* otherwise pristine GaAs(001)-(2×4)β2, reaction PH3(g) + Cl* → PH2* + HCl(g) (exchange with a surface group; the molecule's H atom bonds to the surface group's Cl atom, and the rest of the molecule stays on the surface) at a surface Ga atom at the trench's edge, next to an H-covered As atom, in-plane cell area 2.55 nm²: ωB97M-V//r²SCAN+rVV10 (remark: not checked against measurements) adsorption energy of the reactant before it reacts (negative values mean binding) -0.95 eV, ΔE_rxn from the separated reactants to the separated products 1.36 eV, E_rxn at the most stable site found (separated products vs. separated reactants) 0.66 eV, pre-desorption reaction energy, from separated reactants to adsorbed products 0.78 eV, desorption energy E_des (gaseous product) 0.58 eV
* gaseous AsMe2(NEtMe), name: (ethylmethylamino)dimethylarsine: binary-encounter-Bethe (BEB) theory on Hartree-Fock orbitals with an ωB97M-V threshold (remark: not checked against measurements) total EI cross section (8 eV) 0.0190 Å², total EI cross section (10 eV) 0.619 Å², total EI cross section (12 eV) 1.41 Å², total EI cross section (15 eV) 3.12 Å², total EI cross section (20 eV) 7.53 Å², total EI cross section (30 eV) 14.0 Å²
* rutile (titanium dioxide), Ti-site Al (Al_{Ti}), total magnetic moment 1 μB for q = 0 and 0 μB for q = -1: HSE06 + one-dimensional multiphonon theory (remark: depends on the cell's size; the host also self-traps holes; from an extrapolated curve; other routes probably dominate; such values missed their lab check badly, and real capture can be far faster) direct MPE hole capture cross section at 300 K (initial charge -1) 2.4e-16 cm², direct MPE hole capture cross section at 150 K (initial charge -1) 6.8e-18 cm², direct MPE hole capture cross section at 450 K (initial charge -1) 1.1e-15 cm², hole capture coefficient C_p at 300 K by direct multiphonon capture, initial charge state -1 1.7e-09 cm³/s, E_a of the hole-capture cross-section σ_p(T) around 300 K (initial charge state q = -1) 0.11 eV
* an extra Sn atom in amorphous SiBCN with 8% H, charge +4, Fermi level at mid-gap, mean over cells' lowest sites: r²SCAN+rVV10 on r²SCAN geometries (remark: not checked against measurements; the glass is a bond-switching model; the guest binds to a flaw of the glass in some cells; the glass settled further in some cells) E_sol vs. bulk Sn 4.97 eV, solution energy relative to a free Sn atom 1.58 eV
* β-Si3N4(0001) with NH2 and NH coverages of 6.0 and 6.0 nm⁻², etch step (*N)2(*NH)Si(OCH3) + HF(g) → (*N)2SiF(OCH3)···*NH2 (HF adding across the Si-N back bond (to *NH)), in-plane cell area of 1.50 nm²: transition-state theory on HSE06-D3(BJ)//r²SCAN+rVV10 with a ωB97M-V cluster correction (remark: r2SCAN+rVV10 missed its lab check on barriers) common logarithm of the rate coefficient in s⁻¹ for crossing the barrier from the adsorbed state at 25 °C -14.5, common logarithm of the rate coefficient in s⁻¹ for crossing the barrier from the adsorbed state at 250 °C -2.9, common logarithm of the rate coefficient in s⁻¹ for crossing the barrier from the adsorbed state at 600 °C 3.2
* hydroxylated h-La2O3(0001) with 10.0 OH nm⁻², surface O atom (bonded to H and 2 La; accepting an H bond from O; 0.1 Å below the adsorbate-free surface's top heavy atom) beside reacted SiH2I2 (split into H2ISi (on O) and I (on La)), adsorbate coverage of 0.83 per nm²: r²SCAN on r²SCAN+rVV10 geometries (remark: one of several forms of this termination; the surface is metastable, as it has a lower form; other products may be lower) Bader effective charge of oxygen in the ground state -1.33 e
* O (interstitial) at the TiSi2(001)∥TiN(111) coincidence interface (Strukturbericht C54 TiSi2, N-terminated TiN), area per solute 1.38 nm², commensurate at 7:19 surface cells, twist angle of 4.2°, in-plane strains of -3.1% and -3.6% in TiN, lattice axes labelled a < b < c: RPBE (remark: the same calculation in r2SCAN missed its lab check; an idealized interface, with no sites tried inside the TiN; may depend strongly on the coverage; the fracture surfaces are metastable; the host has moments that may be an artifact; the conductor would break within itself first) Rice-Wang embrittlement energy per solute atom, signed negative for embrittlers and positive for cohesion enhancers, solute ending up on the TiSi2 fracture surface -1.83 eV
* amorphous Si2N2O with 1.7 NH2, 3.4 OH and 3.4 NH per nm², etch step (*NH)2(*O)Si(OH) + HF(g) → (*NH)2SiF(OH) + *OH (HF breaking the Si-O back bond), at the Si that starts bonded to O at 1.62, O at 1.66, N at 1.70 and N at 1.73 Å, whose 1.66 Å bond breaks, 1.18 nm² cell: r²SCAN+rVV10 (remark: one patch of a glass that a learned potential made; one site of one small amorphous model; the surface is metastable, as it has a lower form) Si-F distance at the transition state (a bond that the reaction forms) 2.04 Å, O-H distance at the transition state (a bond that the reaction forms) 1.03 Å, fluorine–hydrogen separation in the transition state for the bond that breaks 1.49 Å, silicon–oxygen separation in the transition state for the bond that breaks 1.87 Å, lower-bound value of the transition structure's imaginary frequency 307 1/cm
* As2Se3 glass, one NH3 molecule, transition state at a single cell's bottleneck: centre to nearest atom of the empty glass 1.48 Å, shortest guest–glass separation H···Se 2.31 Å: r²SCAN+rVV10 (remark: a learned potential made the glass; one of the path's saddles is unconfirmed, so the barrier may be too low; a lower path may be missing) Bader charge q_mol of the molecule -0.02 e, maximum bond length in the molecule 1.022 Å, max. glass-atom displacement 1.89 Å, strain energy of the glass network 0.67 eV
* a shorted capacitor of wurtzite Al0.67Sc0.33N (0001) between Ti-ended TiN(111) electrodes, 8 cation planes thick, ordered alloy with zigzag chains of the rarer cation, rock-salt TiN strained to fit the film, abrupt single-domain model, with Pt in place of the metal of the electrode's first plane at its top interface, polarized toward the top interface, at the interface that the polarization points toward: r²SCAN+rVV10 (remark: not checked against measurements; the electrode is strained by up to 5.6%; an electrode reconstructed) interplanar distance from the film's interfacial cation layer to the nearest electrode plane 2.28 Å, vertical buckling in the electrode's terminating layer at the interface 0.11 Å, Bader charge summed over the near half of the electrode, per interface area -6.91 e/nm², average net charge on the film's outermost nitrogen atoms from Bader analysis -2.16 e, Δz_max of the film's N beyond its outermost cations -0.18 Å
* amorphous indium-zinc oxide (2:1 In:Zn), Zn atom (neighbours O at 1.91, 2.03 and 2.05 Å; H at 1.67 Å; nearest metal Zn at 2.84 Å; 1.67 Å from the defect) at interstitial H (charge -1; as H on metal; nearest metals Zn at 1.7 Å, In at 2.1 Å, In at 3.0 Å, Zn at 3.3 Å and In at 3.9 Å): r2SCAN (remark: such values missed their lab check; a learned potential made the glass; usually not the lowest form at this charge) QCC C_Q for Zn-67 -19.3 MHz, η (EFG) 0.77
* amorphous indium-gallium oxide (2:1 In:Ga), In atom (bonded to 6 O; 3.56 Å from the defect) at an O vacancy (charge 0; the missing O was bonded to 2 In and 1 Ga; nearest metals In at 1.6 Å, Ga at 1.7 Å, In at 2.6 Å, In at 3.3 Å and In at 3.6 Å): r2SCAN (remark: such values missed their lab check, which had only other elements; a learned potential made the glass) C_Q(¹¹⁵In) 54 MHz, η (EFG) 0.59
* product adduct in the gas-phase ligand-exchange reaction of HfH3(CH3O) with SiH4 to give HfH4 and SiH3OCH3, multiplicity = 1: PW6B95-D3(BJ)//ωB97X-D3(BJ) (remark: not checked against measurements) enthalpy relative to the separated reactants at 298 K 59.4 kJ/mol
* Ti-doped layered hexagonal ZnO with charge-compensating cation vacancies (Ti on 4.17%, vacancies on 4.17% of cation sites), layers held flat, stress-free, Zn44Ti2O48 SQS supercell, one configuration: r2SCAN (remark: not checked against measurements) unit-cell parameter a 3.418 Å, c 4.468 Å
* alpha-quartz silica, complex formed by Si-site Zr and O-site S (Zr_{Si}–S_{O}), charge +1, spin 1/2, about C1 symmetry, nucleus: O with 2 Si at 1.61 to 1.62 Å, 3.24 Å from the atom with the most spin: r²SCAN on HSE06 geometries (remark: in a test radical the isotropic part was over 25% off the all-electron value) isotropic ¹⁷O hyperfine constant A_iso -9.24 MHz, electron–nuclear dipolar coupling constant T for ¹⁷O (A∥ = A_iso + 2T) -2.70 MHz
* clean monoclinic ZrO2(-111) surface, C atom (bonded to 3 H and C; one of 4 alike) of intact adsorbed SiH3(NiPr2), adsorbate coverage of 0.75 per nm²: r²SCAN ΔSCF on r²SCAN+rVV10 geometries (remark: not checked against measurements) C 1s binding energy shift relative to C bonded to 3 H and C in gas-phase SiH3(NiPr2) -0.81 eV, initial-state contribution to the C 1s core-level shift relative to C bonded to 3 H and C in gas-phase SiH3(NiPr2) 0.15 eV, core-hole screening contribution to the C 1s binding energy shift with respect to C bound to 3 H and another C in gaseous SiH3(NiPr2) -0.96 eV
* GeH2(SiH3)–SiH3 + H2O (aqueous Ge–Si cleavage, SiGe cluster model), no further explicit solvent waters, etchant at 1 M, direct pathway, no adduct: LC-ωPBE-D3(BJ)/SMD//B3LYP-D4 (remark: this method missed its lab check; the change with temperature is unreliable; ωB97M-V's barriers for Ge and SiGe are far above those from measured etch rates) decadic logarithm of the Eyring–Polanyi rate per bond in s⁻¹ at 80 °C in neat water -22.2, decadic logarithm of the Eyring–Polanyi rate per bond in s⁻¹ at 160 °C in neat water -16.4
* Si(111), with one H on each top Si atom, after 5.2 exchanges per nm² of H for Cl, one impact of a neutral 50 eV Ar atom, incident along the normal, aimed at a point 0.1 Å from the highest Si atom, on a line that passes 0.10 Å from H 1.5 Å above the top and 0.10 Å from Si at the top, slab at 0 K, at the moment of the greatest force on the projectile: PBEsol on r²SCAN geometries (remark: not checked against measurements; one trajectory, not a mean) potential energy referenced to the undisturbed surface and a distant projectile 12.08 eV
* gallium phosphide, Ga-site Pd (Pd_{Ga}), charge 0, spin 3/2, about Td symmetry, nucleus: Ga with 4 P at 2.36 Å, 6.67 Å from the atom with the most spin, mean of 12 alike: PBEsol on HSE06 geometries (remark: the ground state is unsure; the isotropic part lacks core polarization) A_iso(⁶⁹Ga) -2.23 MHz, b(⁶⁹Ga) (axial hf term, A∥ = a + 2b) -0.08 MHz
* RuTi [Pm-3m], K migration by the vacancy mechanism, on Ti's site, paired with a vacancy of Ti: optB86b-vdW on r²SCAN geometries (remark: not checked against measurements; may not be converged with the cell's size) solute–vacancy binding energy (positive = attractive) -0.01 eV
* zincblende Si0.5Ge0.5, Zn interstitial (Zn_{i}), an ordered alloy, charge +1, spin 1/2, about Td symmetry, nucleus: Ge with 4 Si at 2.40 Å, 4.81 Å from the atom with the most spin, mean of 4 alike: HSE06 (remark: the isotropic part lacks core polarization) ⁷³Ge isotropic HF parameter a -3.51 MHz, uniaxial part (A∥ − A_iso)/2 of the Ge-73 hyperfine tensor -0.07 MHz
* (010)-oriented freestanding β-Ga2O3 (C2/m) film 7 cation layers thick, indices defined for lattice constants 12.2, 3.0, 5.8 Å, nothing adsorbed: one-shot HSE06 on r²SCAN+rVV10 orbitals and geometries (remark: not checked against measurements; the k-mesh can miss a band edge) mean ionization potential (IP) of the top and bottom surfaces 8.23 eV, electron affinity χ (two-surface average) 5.04 eV
* gaseous SeEtF, name: ethylfluoroselenium: binary-encounter-Bethe (BEB) theory on G0W0 levels//ωB97X-D3(BJ) (remark: not checked against measurements) total EI cross section (70 eV) 11.0 Å², total EI cross section (100 eV) 10.7 Å², total EI cross section (200 eV) 8.60 Å², total EI cross section (500 eV) 5.09 Å², total EI cross section (1000 eV) 3.10 Å²
* amorphous In-Ga-Zn oxide (In:Ga:Zn = 2:3:1), Zn atom (bonded to 4 O at 1.98 to 2.03 Å), defect-free, quenched sample 5: LAK on r²SCAN geometries (remark: such values missed their lab check; a learned potential made the glass; the sign means little, as η is near 1) QCC C_Q for Zn-67 13.8 MHz